DFT-r2SCAN predicts that MoFe3B4 (space group Pmmn) (remark: the magnetic order is undecided) has a maximum local moment m_max of 2.14 μB, a saturation magnetization of 0.00 T, a Fermi-level spin polarization magnitude of 0.00 % and an energetic preference for ferromagnetism over the lowest-lying alternative ordering of -2 meV per magnetic atom.
HSEsol gives MgVO2 (space group R-3m) a maximum local moment m_max of 2.12 μB, a saturation magnetization of 0.00 T and an energetic preference for ferromagnetism over the lowest-lying alternative ordering of -307 meV per magnetic atom.
r²SCAN+U predicts that CuNiVO4 (space group Cmcm, no. 63) has a maximum local moment m_max of 1.69 μB, a saturation magnetization of 0.00 T and an energetic preference for ferromagnetism over the lowest-lying alternative ordering of -3 meV per magnetic atom.
DFT-r2SCAN gives Co47Si23BH (space group Pm) a maximum local moment m_max of 1.23 μB, a saturation magnetization of 0.56 T, a Fermi-level spin polarization magnitude of 30 % and an energetic preference for ferromagnetism over the lowest-lying alternative ordering of 5 meV per magnetic atom.
DFT-r2SCAN gives Fe2HfAl (space group Fm-3m, no. 225) a maximum local moment m_max of 2.21 μB, a saturation magnetization of 0.00 T, a Fermi-level spin polarization magnitude of 0.00 % and an energetic preference for ferromagnetism over the lowest-lying alternative ordering of -39 meV per magnetic atom.
DFT-r2SCAN predicts that Fe5CoAl6 (space group P2/m, no. 10) (remark: the magnetic order is undecided) has a maximum local moment m_max of 2.22 μB, a saturation magnetization of 0.00 T, a Fermi-level spin polarization magnitude of 0.00 % and an energetic preference for ferromagnetism over the lowest-lying alternative ordering of -2 meV per magnetic atom.
DFT-r2SCAN gives La3ThV4O12 (space group Pm, no. 6) a maximum local moment m_max of 1.70 μB, a saturation magnetization of 0.00 T and an energetic preference for ferromagnetism over the lowest-lying alternative ordering of -20 meV per magnetic atom.
DFT-r2SCAN gives Ti6Rh4Au3 (space group I4/mmm) (remark: the magnetic order is undecided) a maximum local moment m_max of 0.72 μB, a saturation magnetization of 0.20 T, a Fermi-level spin polarization magnitude of 9 % and an energetic preference for ferromagnetism over the lowest-lying alternative ordering of 2.7 meV per magnetic atom.
DFT-r2SCAN gives CaTi6VN8 (space group Fm-3m, no. 225) a maximum local moment m_max of 1.10 μB, a saturation magnetization of 0.00 T, a Fermi-level spin polarization magnitude of 0.00 % and an energetic preference for ferromagnetism over the lowest-lying alternative ordering of -27 meV per magnetic atom.
DFT-r2SCAN predicts that Sc3Ir2Au2 (space group I4/mmm, no. 139) (remark: the magnetic order is undecided) has a maximum local moment m_max of 0.20 μB, a saturation magnetization of 0.03 T, a Fermi-level spin polarization magnitude of 7 % and an energetic preference for ferromagnetism over the lowest-lying alternative ordering of -2 meV per magnetic atom.
r²SCAN+U gives Sr4HfV3O12 (space group Im-3m, no. 229) a maximum local moment m_max of 0.81 μB, a saturation magnetization of 0.15 T and an energetic preference for ferromagnetism over the lowest-lying alternative ordering of 16 meV per magnetic atom.
r²SCANh predicts that MgNi2O4 (space group Imma, no. 74) has a maximum local moment m_max of 1.65 μB, a saturation magnetization of 0.00 T and an energetic preference for ferromagnetism over the lowest-lying alternative ordering of -125 meV per magnetic atom.
DFT-r2SCAN gives ScCoSi (space group P-62m) (remark: the magnetic order is undecided) a maximum local moment m_max of 1.36 μB, a saturation magnetization of 0.00 T, a Fermi-level spin polarization magnitude of 0.00 % and an energetic preference for ferromagnetism over the lowest-lying alternative ordering of -21 meV per magnetic atom.
DFT-r2SCAN predicts that Hf3RhB5 (space group Cmcm, no. 63) (remark: the magnetic order is undecided) has a maximum local moment m_max of 0.30 μB, a saturation magnetization of 0.05 T, a Fermi-level spin polarization magnitude of 1 % and an energetic preference for ferromagnetism over the lowest-lying alternative ordering of -0.1 meV per magnetic atom.
r²SCAN+U predicts that Co16SbO3(TeO3)7F16 (space group Pm) has a maximum local moment m_max of 2.66 μB, a saturation magnetization of 0.01 T and an energetic preference for ferromagnetism over the lowest-lying alternative ordering of -14 meV per magnetic atom.
DFT-r2SCAN gives discandium carbide (space group P-3m1, no. 164) a maximum local moment m_max of 0.10 μB, a saturation magnetization of 0.00 T, a Fermi-level spin polarization magnitude of 0.00 % and an energetic preference for ferromagnetism over the lowest-lying alternative ordering of -26 meV per magnetic atom.
DFT-r2SCAN predicts that CeCoSn2 (space group P2_1/m, no. 11) has a maximum local moment m_max of 1.26 μB, a saturation magnetization of 0.00 T and a Fermi-level spin polarization magnitude of 0.00 %.
DFT-r2SCAN gives chalcopyrite AgFeSe2 a maximum local moment m_max of 3.45 μB, a saturation magnetization of 0.00 T and an energetic preference for ferromagnetism over the lowest-lying alternative ordering of -432 meV per magnetic atom.
DFT-r2SCAN gives Fe5Al4Si (space group P4/mmm, no. 123) a maximum local moment m_max of 2.56 μB, a saturation magnetization of 0.26 T, a Fermi-level spin polarization magnitude of 22 % and an energetic preference for ferromagnetism over the lowest-lying alternative ordering of -42 meV per magnetic atom.
DFT-r2SCAN predicts that Al9O14 (space group C2/m) (remark: the magnetic order is undecided) has a maximum local moment m_max of 0.24 μB, a saturation magnetization of 0.05 T, a Fermi-level spin polarization magnitude of 100 % and an energetic preference for ferromagnetism over the lowest-lying alternative ordering of 0.0 meV per magnetic atom.
r²SCAN+U gives GeMoO4 (space group P21/c) a maximum local moment m_max of 1.13 μB, a saturation magnetization of 0.00 T and an energetic preference for ferromagnetism over the lowest-lying alternative ordering of -5 meV per magnetic atom.
DFT-r2SCAN gives In31MoO32 (space group P4mm) (remark: the magnetic order is undecided) a maximum local moment m_max of 1.51 μB, a saturation magnetization of 0.03 T and an energetic preference for ferromagnetism over the lowest-lying alternative ordering of -1 meV per magnetic atom.
r²SCAN0 predicts that Sr8Ca7AgO16 (space group C2/m, no. 12) has a maximum local moment m_max of 0.39 μB, a saturation magnetization of 0.02 T and an energetic preference for ferromagnetism over the lowest-lying alternative ordering of -1 meV per magnetic atom.
DFT-r2SCAN gives Sn3Ta7O20 (space group C2/c, no. 15) (remark: the magnetic order is undecided) a maximum local moment m_max of 0.10 μB, a saturation magnetization of 0.03 T, a Fermi-level spin polarization magnitude of 60 % and an energetic preference for ferromagnetism over the lowest-lying alternative ordering of 2 meV per magnetic atom.